Calculated properties

Crystal & Symmetry & Case & Functional & Remark & Result \\
\hline
pristine TiN(100) against an amorphous SiO2 surface carrying 4.1 OH groups per nm² & - & initial uptake of (2,4-dimethylpentadienyl)(ethylcyclopentadienyl)ruthenium after the inhibitor 3-hexyne (100 Pa; a full layer wherever it stays), 10 Pa precursor partial pressure & transition-state theory on r2SCAN+rVV10 (no better than guessing on published processes) & this method missed its lab check on sticking probabilities; first steps on ideal surfaces, not a film's selectivity; one patch of a glass that a learned potential made; the slab has a lower form; this approach missed its lab check on selectivity; uptake on SiO2 is rough; uptake on TiN(100) is rough & log₁₀ of the uptake selectivity ratio, TiN(100) over SiO2, at 250 °C -38.5; log₁₀ of the uptake selectivity ratio, TiN(100) over SiO2, at 350 °C -33.3 \\
amorphous In-Ga-Zn oxide (In:Ga:Zn = 3:1:1) & - & O atom (bonded to 3 In and 1 Ga; 3.29 Å from the defect) at an O vacancy holding one H (charge +1; as H on metal; the missing O was bonded to 2 In and 2 Zn; nearest metals Zn at 2.0 Å, In at 2.1 Å, In at 2.4 Å, Zn at 2.6 Å and Zn at 3.1 Å) & r²SCAN & such values missed their lab check; a learned potential made the glass; the sign means little, as η is near 1 & ¹⁷O QCC (C_Q) -1.28 MHz; asymmetry parameter of the nuclear quadrupole interaction 0.90 \\
Ir(111)-(2×2)-O (θ = 1/4, fcc sites) & - & Cl atom (bonded to Si; one of 3 alike) of intact adsorbed SiCl4, surface coverage 0.98 nm⁻² & PBEsol ΔSCF on r2SCAN+rVV10 geometries & not checked against measurements; at best metastable, as a reacted form is lower & Cl 2p3/2 CLS vs. Si-bonded Cl in gas-phase SiCl4 (WF of the adsorbate-free surface added) -0.94 eV \\
Li2AgSn2 & I41/amd, No. 141 & cell and coordinates from the r²SCAN meta-GGA & r2SCAN + spin-orbit coupling + Boltzmann transport with a constant mean free path & not checked against measurements & [ρ(B) − ρ(0)]/ρ(0) (orbital, B ⊥ J, mean of three axes, Bλ = 100 T nm) 1.4 %; [ρ(B) − ρ(0)]/ρ(0) (orbital, B ⊥ J, mean of three axes, Bλ = 1000 T nm) 41 %; ordinary (orbital) longitudinal magnetoresistance averaged over three axes at a field–mean-free-path product of 100 T nm 0.48 %; ordinary (orbital) longitudinal magnetoresistance averaged over three axes at a field–mean-free-path product of 1000 T nm 9.4 % \\
*NHN → *N2 + *H over Cu(111) & - & - & harmonic transition-state theory on RPBE//rev-vdW-DF2 & the saddle is mainly another motion than the bond's breaking & log10 of the forward rate constant in s⁻¹ at 200 °C 10.3; log10 of the forward rate constant in s⁻¹ at 300 °C 10.9; log10 of the forward rate constant in s⁻¹ at 400 °C 11.4; log10 kb (s⁻¹ per site, unit coverages) at 300 °C -8.8 \\
underdense amorphous InGaZnO4 of density 5.53 g/cm³ & - & In atom (bonded to 4 O and 1 H; to 5 O without the defect; 1.91 Å from the defect) at an O vacancy holding two H (charge +2; as one H on metal and a hydroxyl; the missing O was bonded to 1 In, 1 Ga and 1 Zn; nearest metals Zn at 1.9 Å, In at 2.1 Å, Ga at 2.7 Å, Zn at 3.4 Å and Zn at 3.4 Å) & r²SCAN & such values missed their lab check, which had only other elements; a learned potential made the glass & ¹¹⁵In quadrupolar coupling constant C_Q 259 MHz; asymmetry parameter of the nuclear quadrupole interaction 0.54 \\
diamond cubic silicon & Fd-3m, No. 227 & In_Si-B_Si pair, charge -1, C3v symmetry, atom: the defect's B, with 3 Si and 1 In as neighbours & r²SCAN & - & highest local vibrational mode (LVM) frequency with only this atom allowed to move 605 cm^-1; second-highest vibrational wavenumber from the single-atom partial Hessian (all other atoms frozen) 597 cm^-1; ν̃_E (softest axis, all other atoms fixed) 425 cm^-1 \\
isolated system of one neutral fluorine atom and one neutral osmium atom & - & lowest electronic state found, classical scattering, repulsive part of the potential, vs. center-of-mass energy & scalar-relativistic MP2 & not checked against measurements & momentum transfer cross-section σmt at a collision energy of 100 eV 2.93 Å²; momentum transfer cross-section σmt at a collision energy of 300 eV 1.83 Å² \\
Y2Ni12P7 & P-6, No. 174 & cell and coordinates from the r²SCAN meta-GGA & r2SCAN + Boltzmann transport with a constant relaxation time & this method missed its lab check on Hall coefficients for a constant mean free path; so anisotropic that a polycrystal's value can lie far from the mean & ordinary Hall effect (OHE) coefficient in a weak a-axis magnetic field at 295 K (negative for electrons) 2.20 ×10⁻¹⁰ m³/C; low-field ordinary RH (295 K, H ∥ c) 0.370 ×10⁻¹⁰ m³/C; orientationally averaged weak-field ordinary Hall coefficient at 295 K 1.59 ×10⁻¹⁰ m³/C \\
strontium-doped HfO2 in the polar Pca2_1 phase, Sr on 3.12% of cation sites with compensating V_O on 1.56% of O sites & - & (001) film, εxx = εyy = -3%, single SQS cell (Hf31SrO63) & r2SCAN+rVV10 & - & mean Born effective charge on Sr atoms 2.69 e; mean Born effective charge on Hf atoms 5.18 e; mean Born effective charge on O atoms -2.59 e \\
H interstitial in amorphous In-Zn-O (In:Zn = 1:2) & - & 156-atom supercell, sample 7 & HSE06 + transition-state theory with r2SCAN prefactors & a learned potential made the glass; the activation energy is too high, to judge by measurements; a lower path may be missing & log10 of the defect diffusivity in cm²/s, charge +1, 100 °C -17.4; log10 of the defect diffusivity in cm²/s, charge +1, 200 °C -13.9; log10 of the defect diffusivity in cm²/s, charge +1, 300 °C -11.6; log10 of the defect diffusivity in cm²/s, charge +1, 400 °C -10.0 \\
a-SiOC (9 at.% C, H-free, Si42C10O64 supercell) & - & one NH3 molecule, closest guest–host pair H···O at 2.17 Å, in one cell's bottleneck, bounded by a ring of 9 Si plus 9 O and centred 2.39 Å from the nearest atom of the glass without the guest & PBE0-D3(BJ) on r2SCAN+rVV10 geometries & not checked against measurements; the glass is a bond-switching model; for the intact gas, which may also react with the glass & permeation activation energy EP (maximum along the most favorable pathway through the glass, measured from the free gas) 0.01 eV; activation energy for diffusion, from the most stable site to the top of the easiest path through the glass 1.08 eV \\
aqueous cleavage of the B-O bond of B(OH)2-OSi(OH)3 (a cluster model of borosilicate glass) by NH2OH (by its O) & - & microsolvated by 3 extra waters, 1 mol/L etchant, associative route & LC-ωPBE-D3(BJ)/SMD//B3LYP-D4 & this method missed its lab check; the change with temperature is unreliable & log10 of the Eyring rate constant per bond (s⁻¹) at 80 °C and 1 M etchant 3.4 \\
CuAl2 & I4/mcm & Ta migration by the vacancy mechanism, on Al's site, paired with a vacancy of Al & optB86b-vdW on r2SCAN geometries & not checked against measurements & Eb(solute–vacancy), with Eb > 0 for attraction 0.62 eV \\
exchange reaction WOCl4(g) + BH3(g) → WH(O)Cl3(g) + BH2Cl(g) & - & - & collision theory for hard spheres 5 Å across & not checked against measurements; no saddle was found, and the real rate may be far lower & upper bound on log10 k_HPL at 100 °C (k in cm³/molecule/s) -9.2; upper bound on log10 k_HPL at 200 °C (k in cm³/molecule/s) -9.2; upper bound on log10 k_HPL at 300 °C (k in cm³/molecule/s) -9.1; upper bound on log10 k_HPL at 400 °C (k in cm³/molecule/s) -9.1 \\
tris(N,N'-diisopropylformamidinato)yttrium adsorbed on α-cristobalite SiO2(101) with 4.9 single silanols per nm² & - & associative (non-dissociative) adsorption at 0.61 nm⁻² & ωB97M-V//r2SCAN+rVV10 & the same calculation in r2SCAN+rVV10 missed its lab check & adsorption energy, negative when adsorption is favourable -1.29 eV \\